DFT results

CsVAs₂O₇ (space group C2, #5), (010) biaxial strain, ε = +3%
functional: DFT (PBEsol)
remark: doubtful: the gap is so narrow that the bands may be crossed or inverted
calculated E_gap: 0.11 eV